crystal	symmetry	method	remark	maximum zone-center phonon frequency (no LO-TO splitting) [cm⁻¹]
TiBaSe3	P3m1	DFT-PBEsol	without LO-TO splitting	295
PbPtZr	F-43m	DFT-PBEsol	without LO-TO splitting	175
Co5Mo	Cmmm	SevenNet-l3i5 (machine-learned potential)	without LO-TO splitting	280
α-NbO2	-	DFT-HSE06	without LO-TO splitting	835
W3Ta5	Im-3m	DFT-PBEsol	without LO-TO splitting	197
Rh3Pu	Pm-3m	SG4	without LO-TO splitting	183
Au5Bi	P2/m	DFT-PBEsol	without LO-TO splitting	125
NbBi2LiO6	R3	DFT-PBEsol	without LO-TO splitting	713
InLiO2	P63/mmc	DFT-PBEsol	without LO-TO splitting	904
HfAlN	P4/nmm	PET-OMat-S (machine-learned potential)	without LO-TO splitting	465
CdZnNi2Mg4Ba2	P4mm	DFT-PBEsol	without LO-TO splitting	246
Ir3FeHf4	I4/mmm	SevenNet-0 (machine-learned potential)	without LO-TO splitting	126